[r²SCAN+rVV10] RbPO3 [P21/c]: modulus of rigidity = 16 GPa, elastic modulus = 41 GPa
[r²SCAN] MgTi2N3 [C2/m]: modulus of rigidity = 192 GPa, elastic modulus = 457 GPa
[r²SCAN+rVV10] Na2Ag4PbBr4Cl4 [No. 139]: modulus of rigidity = 11 GPa, elastic modulus = 30 GPa
[r²SCAN] KAuGe [P213]: modulus of rigidity = 13 GPa, elastic modulus = 35 GPa
[r²SCAN+rVV10] ThPbSb [P4/nmm]: modulus of rigidity = 33 GPa, elastic modulus = 86 GPa
[r²SCAN+rVV10] Cs3Ag2GaS4 [P21/c]: modulus of rigidity = 7 GPa, elastic modulus = 18 GPa
[r²SCAN+rVV10] NiPtS2Cl2 [No. 164]: modulus of rigidity = 22 GPa, elastic modulus = 56 GPa
[r²SCAN] scheelite zirconium orthogermanate: modulus of rigidity = 98 GPa, elastic modulus = 257 GPa
[r²SCAN+U] BiAlMoO6 [Pna21]: modulus of rigidity = 89 GPa, elastic modulus = 218 GPa
[r²SCAN] Zr3B4Se [No. 187]: modulus of rigidity = 171 GPa, elastic modulus = 400 GPa
[r²SCAN+rVV10] Tl2Hg2ZnS4 [No. 15]: modulus of rigidity = 16 GPa, elastic modulus = 41 GPa
[r²SCAN+rVV10] Ba2NiTiO5 [No. 123]: modulus of rigidity = 95 GPa, elastic modulus = 238 GPa
[r²SCAN+D4] PtTe5 [No. 164]: modulus of rigidity = 21 GPa, elastic modulus = 52 GPa
[r²SCAN+rVV10] Sb4TeSe5 [No. 160]: modulus of rigidity = 21 GPa, elastic modulus = 53 GPa
[r²SCAN+U] WMo3O6 [R3]: modulus of rigidity = 52 GPa, elastic modulus = 143 GPa
[r²SCAN+rVV10] ZnInGa3ON4 [No. 160]: modulus of rigidity = 72 GPa, elastic modulus = 191 GPa
[r²SCAN] Pd8SiS [No. 81]: modulus of rigidity = 35 GPa, elastic modulus = 98 GPa
[r²SCAN+D4] BNH [No. 8]: modulus of rigidity = 27 GPa, elastic modulus = 68 GPa
[r²SCAN] Cs12BaSn5I12 [P3m1]: modulus of rigidity = 5 GPa, elastic modulus = 14 GPa
[r²SCAN] Na4WO5 [No. 2]: modulus of rigidity = 50 GPa, elastic modulus = 122 GPa
[r²SCAN+rVV10] MnPo [No. 216]: modulus of rigidity = 9 GPa, elastic modulus = 26 GPa
[r²SCAN] Sr3Ti2O6 [No. 44]: modulus of rigidity = 79 GPa, elastic modulus = 198 GPa
[r²SCAN+U] TlCuO [C2/c]: modulus of rigidity = 7 GPa, elastic modulus = 19.1 GPa
[r²SCAN] YNbN2 [No. 194]: modulus of rigidity = 167 GPa, elastic modulus = 409 GPa